Calculated properties

r²SCAN on HSE06 geometries gives Si on Hf's site next to Zr on Hf's site in monoclinic HfO2 [P21/c] (charge -1, spin 1/2, about C1 symmetry, nucleus: O with 1 Si at 1.67 Å and 2 Hf at 2.10 to 2.18 Å, 1.67 Å from the atom with the most spin) (remark: in a test radical the isotropic part was over 25% off the all-electron value) a ¹⁷O hyperfine coupling (Axx + Ayy + Azz)/3 of -50.2 MHz and a ¹⁷O dipolar hyperfine coupling T (A∥ = a_iso + 2T) of -8.96 MHz.
r²SCAN on HSE06 geometries predicts that Si on Al's site next to Zr on Al's site in α-Al2O3 [R-3c] (charge +1, spin 1/2, about C1 symmetry, nucleus: O with 1 Si at 1.69 Å, 2 Al at 1.90 to 2.17 Å and 1 Zr at 2.09 Å, 2.09 Å from the atom with the most spin) (remark: this charge is never the stable one; in a test radical the isotropic part was over 25% off the all-electron value) has a ¹⁷O hyperfine coupling (Axx + Ayy + Azz)/3 of -25.4 MHz and a ¹⁷O dipolar hyperfine coupling T (A∥ = a_iso + 2T) of -5.91 MHz.